Calculated properties

r2SCAN+rVV10 run on β-Si3N4 (0001) covered by 6.0 F and 6.0 NH per square nanometre, surface Si atom (bonded to 3 N, and to C of the adsorbate; 1.2 Å below the adsorbate-free surface's top heavy atom) beside reacted AlEt3 (split into C4H10AlF (with F from the slab, on F) and C2H5 (on Si)), coverage 0.67 per nm² (remark: other products may be lower) finished: smallest bond length d(Si–N) = 1.72 Å, max. Si-N bond distance = 1.75 Å, r(Si_surf–C_ads) = 1.86 Å